the reaction SiH3N(CH3)2* → SiH2N(CH3)2* + H* on Ni/Si-terminated NiSi(111) precovered with 1.9 (Cp) per nm², 1.54 nm² cell | r2SCAN+rVV10//rev-vdW-DF2 (remark: the same calculation in rev-vdW-DF2 missed its lab check on clean surfaces' barriers; an adsorbed state may be short-lived; the saddle has no imaginary mode on a rigid slab; the saddle is mainly another motion than the bond's breaking) | activation energy (E_a) relative to the adsorbed reactant state: 0.10 eV
elementary step AlH3(N(CH3)3)* → AlH3* + N(CH3)3* over the Al/Ru-terminated RuAl(110) slab | r2SCAN+rVV10//rev-vdW-DF2 (remark: the same calculation in rev-vdW-DF2 missed its lab check; it probably has a faster way to split; the slab's lower magnetic state isn't used) | activation energy (E_a) relative to the adsorbed reactant state: 0.74 eV | transition-state energy relative to the gas-phase reactant: -3.39 eV
(CH3)2NNH2(ads) → CH3N(CH2)NH2(ads) + H(ads) on Ru(0001) at a C2H5 precoverage of 4.9 nm⁻², 1.02 nm² cell | RPBE//rev-vdW-DF2 (remark: the layer has a lower arrangement that the search missed; the search may have missed a lower arrangement of the layer; the reactant is unbound in this method, so this means little) | activation energy (E_a) relative to the adsorbed reactant state: 1.07 eV
splitting of chemisorbed CH3CHCH into adsorbed CH2CHCH and a hydrogen adatom on Si-terminated Mo5Si3(110) | optB88-vdW//rev-vdW-DF2 (remark: the same calculation in rev-vdW-DF2 missed its lab check; a much lower path may exist) | activation energy (E_a) relative to the adsorbed reactant state: 1.24 eV
CHOH* → COH* + H*, Al/Cu-terminated θ-CuAl2(101) | optB88-vdW//rev-vdW-DF2 (remark: the same calculation in rev-vdW-DF2 missed its lab check) | activation energy (E_a) relative to the adsorbed reactant state: 1.25 eV
reaction Ti(N(CH3)2)2(Cp)* → Ti(N(CH3)2)2* + (Cp)* on Si/Ti-terminated C54-TiSi2(131) (axes a < b < c) | RPBE//rev-vdW-DF2 | activation energy (E_a) relative to the adsorbed reactant state: 2.11 eV
Ti(CH2)Cl3(ads) → TiCl3(ads) + CH2(ads) on mixed-terminated (Si/Ti) Ti5Si3(0001) | rev-vdW-DF2 (remark: this method missed its lab check; the program warned about an electronic state) | activation energy (E_a) relative to the adsorbed reactant state: 0.14 eV
the reaction CH2CCHCCH* → CHCCHCCH* + H* on Ir(100) | rev-vdW-DF2 (remark: this method missed its lab check) | activation energy (E_a) relative to the adsorbed reactant state: 0.63 eV | transition-state energy relative to the gas-phase reactant: -5.18 eV
the reaction W(CH3)6* → W(CH3)5* + CH3* on Si-terminated tetragonal WSi2(112) precovered with 4.8 CH3 per nm², 1.24 nm² cell | RPBE//rev-vdW-DF2 (remark: the layer rearranges into a higher form than its reference, and a lower one may exist; the reactant is unbound in this method, so this means little) | activation energy (E_a) relative to the adsorbed reactant state: 1.99 eV
the reaction Si2Cl6* → 2 SiCl3* on Si-terminated tetragonal MoSi2(112) precovered with 9.7 O per nm², 1.24 nm² cell | RPBE//rev-vdW-DF2 (remark: the surface itself rearranges; the layer rearranges into a lower form than its reference; counts from the reactant's rearranged layer; the top may be too high, as its layer is in a higher form than the reactant's; the search may have missed a lower arrangement of the layer; may include a further rebuilding of the surface; a lower path may have been missed; only an estimate, as no saddle converged; the reactant is unbound in this method, so this means little) | activation energy (E_a) relative to the adsorbed reactant state: 2.63 eV
SiHCl3* dissociation into SiCl3* and H* on Si-terminated NiSi2(111) with 8.7 preadsorbed Cl atoms per nm², 1.15 nm² cell | r2SCAN+rVV10//rev-vdW-DF2 (remark: the same calculation in rev-vdW-DF2 missed its lab check on clean surfaces' barriers; the surface itself rearranges; the barrier may be too high, as the path starts above the reactants' lowest state; the layer rearranges into a higher form than its reference, and a lower one may exist) | activation energy (E_a) relative to the adsorbed reactant state: 2.87 eV
the reaction W(CH2)(CH3)5* → W(CH3)5* + CH2* on W(110) | rev-vdW-DF2 (remark: this method missed its lab check) | activation energy (E_a) relative to the adsorbed reactant state: 0.10 eV